First-principles data

Task: estimate the r2SCAN result for BaO5Zr2 in C2/m.
Answer: calculated band gap 3.68 eV

Q: What does HSE06 give for perovskite yttrium orthoscandate?
A: The calculated band gap is 6.33 eV.
Experimentally, YScO3 (phase not stated) has a band gap of 5.8 eV (film, co-sputtered on Ge).